HSE06 gives tetragonal TaTiPd$_2$ (space group #99) a theoretical band gap of 0.00 eV.
HSE06 predicts that In2Al3N4Sb (space group R3m) has a theoretical band gap of 0.00 eV.